Relaxed structures from a DFT study of the gas-phase protolysis Ti(CH3)2Cp2 + HI → Ti(CH3)Cp2I + CH4

They can include metastable forms and fragments. Learned potentials proposed many of the starting structures.

A free molecule (11 C, 13 H, 1 I and 1 Ti atoms, singlet), relaxed in ωB97X-D3(BJ):
26
pbc="F F F"
Ti 0.216 -0.051 0.288
C -1.142 0.962 1.605
H -0.616 1.793 2.097
H -1.48 0.265 2.386
H -2.029 1.365 1.089
C 2.129 0.985 -0.676
H 3.112 0.556 -0.491
C 1.255 0.641 -1.725
H 1.464 -0.067 -2.524
C 0.053 1.383 -1.557
H -0.816 1.359 -2.212
C 0.21 2.212 -0.421
H -0.525 2.915 -0.038
C 1.479 1.95 0.138
H 1.88 2.382 1.053
C -0.864 -2.032 1.037
H -0.97 -2.186 2.109
C -1.769 -1.34 0.198
H -2.719 -0.906 0.501
C -1.209 -1.29 -1.099
H -1.667 -0.839 -1.977
C 0.037 -1.978 -1.064
H 0.707 -2.142 -1.905
C 0.239 -2.442 0.251
H 1.115 -2.976 0.615
I 1.911 -0.518 2.32

An intermediate (12 C, 17 H, 1 I and 1 Ti atoms, singlet), relaxed in ωB97X-D3(BJ):
31
pbc="F F F"
Ti -0.091 0.012 0.111
C 0.192 0.838 2.099
H 0.465 1.904 2.055
H 0.979 0.299 2.649
H -0.732 0.762 2.693
C 2.32 0.593 -0.398
H 2.656 1.552 -0.81
H 3.172 -0.072 -0.211
H 1.841 0.801 0.58
C -0.402 1.521 -1.674
H 0.365 1.58 -2.448
C -0.479 2.253 -0.465
H 0.212 3.031 -0.139
C -1.611 1.795 0.257
H -1.952 2.171 1.219
C -2.206 0.753 -0.489
H -3.11 0.212 -0.216
C -1.45 0.579 -1.685
H -1.614 -0.139 -2.486
C 0.763 -2.142 -0.324
H 1.577 -2.246 -1.043
C -0.598 -2.109 -0.687
H -0.96 -2.232 -1.707
C -1.361 -1.891 0.497
H -2.446 -1.86 0.566
C -0.461 -1.78 1.582
H -0.73 -1.613 2.623
C 0.855 -1.91 1.069
H 1.774 -1.838 1.65
I 1.309 -0.93 -3.66
H 1.725 0.105 -1.21
